DFT results

At the DFT-r2SCAN level, Na2OsCdH6 [P-3m1] shows a conduction-band effective mass of 0.74 m₀. At the r²SCAN+rVV10 level, PaCrTe₄ [C2/m] shows a conduction-band effective mass of 13.00 m₀. At the DFT-r2SCAN level, CoLiS₂ [P3̄m1] shows a conduction-band effective mass of 0.85 m₀. At the r²SCAN+rVV10 level, C₇H₈ClNO₃S [Cc] shows a conduction-band effective mass of 4.10 m₀. At the DFT-r2SCAN level, BiTeO4F [C2/m] shows a conduction-band effective mass of 0.84 m₀. According to r²SCAN+rVV10, PaY₂Rb₂Se₆ [C2/m] has a conduction-band effective mass of 2.20 m₀. At the DFT-r2SCAN level, KAg₂Se₂O₆ [P1̄] shows a conduction-band effective mass of 17.00 m₀. At the DFT-r2SCAN level, KC₃O₅N₄H [P1̄] shows a conduction-band effective mass of 15.00 m₀. At the r²SCAN+U level, V₄Cr₂O₁₃ [P2₁/c] shows a conduction-band effective mass of 17.00 m₀. At the r²SCAN+U+rVV10 level, Li2PbMnBr6 [R3] shows a conduction-band effective mass of 2.10 m₀. According to DFT-r2SCAN, InCu₆NaO₈ [Pm3̄] has a conduction-band effective mass of 1.70 m₀. According to r²SCAN+rVV10, Rb4Sb2S5 [Cm] has a conduction-band effective mass of 1.40 m₀. At the DFT-r2SCAN level, Ca2AlO3F [P4/nmm] shows a conduction-band effective mass of 0.72 m₀. According to r²SCAN+rVV10, C₂H₄CdN₈O₂ [P1̄] has a conduction-band effective mass of 6.70 m₀. At the DFT-r2SCAN level, V₂PuK₃O₈ [P3̄m1] shows a conduction-band effective mass of 1.80 m₀. According to r²SCAN+rVV10, (C4H10O2N)Cl·H2O [P1] has a conduction-band effective mass of 10.00 m₀. According to r²SCAN+U, CrCaF₅ [P2₁/c] has a conduction-band effective mass of 2.00 m₀. According to r²SCAN+rVV10, PtPbKBr₆ [P1] has a conduction-band effective mass of 1.20 m₀. According to DFT-r2SCAN, AuRhS₂O₈ [C2/m] has a conduction-band effective mass of 1.40 m₀. According to DFT-r2SCAN, RhScBi₂O₆ [P2₁/c] has a conduction-band effective mass of 0.88 m₀. According to DFT-r2SCAN, Sn₄AuK₃ [Pmmn] has a conduction-band effective mass of 0.36 m₀. At the DFT-r2SCAN level, CsSeO₂Cl [P2₁/m] shows a conduction-band effective mass of 0.72 m₀. According to r²SCAN+rVV10, SrTl₂SiO₄ [Pmn2₁] has a conduction-band effective mass of 0.51 m₀. According to r²SCAN+U, Li₂CoMnP₂O₈ [P2₁/m] has a conduction-band effective mass of 37.00 m₀.